Computed values

C15 HfFe2 (Fd-3m, #227) (on the lattice of LuFe2) was studied in r²SCAN, where its theoretical band gap equals 0.0 eV. Measurements on unstrained ZnTe (F-43m) find a band gap of 2.26 eV (bulk). Within PW91, zincblende ZnTe (-3% biaxial strain in the (110) plane, other dimensions held) is found to have a theoretical band gap of 1.2 eV. Within r2SCAN+rVV10, Nb8C3N5 (Amm2) (+2.25% uniaxial strain along [010]) is found to have a theoretical band gap of 0.0 eV. As measured, unstrained AgZn (phase not stated) has a band gap of 0 eV (metallic, no gap). Within PBE+D3, β′-AgZn (+0.5% uniaxial strain along [111]) is found to have a theoretical band gap of 0.0 eV. A sheet of GeSc2Se2Te2 was studied in HSEsol, where its theoretical band gap equals 0.4 eV. Co2TaO4 (Imma) was studied in HSE03, where its theoretical band gap equals 0.0 eV. Within B3PW91, lithium arsenide (Li3As) (P63/mmc, #194) is found to have a theoretical band gap of 1.8 eV. Measurements on Ba0.5Sr0.5TiO3 (alloy, Pm-3m) find an optical gap of 3.2 eV (film, spin-coated at 8000 rpm on Si(100), annealed 850 C, reflectance Tauc plot). barium strontium titanium oxide (BaSrTi2O6) (P4mm, #99) (+2% biaxial strain in the (110) plane, other dimensions held) was studied in LDA, where its theoretical band gap equals 1.7 eV. Within RPBE+D3, MgCuPBr (P4/mmm, #123) is found to have a theoretical band gap of 0.0 eV. Within GGA-PBE, TaNb3CN3 (Pmm2) (+1% uniaxial strain along [001]) is found to have a theoretical band gap of 0.0 eV. Within LDA, Bi2O2S (R3m, #160) is found to have a theoretical band gap of 1.1 eV. zirconium titanium silicide (ZrTiSi2) (Pmn21, #31) (-3% uniaxial strain along [001], other dimensions held) was studied in GGA-PBEsol, where its theoretical band gap equals 0.0 eV.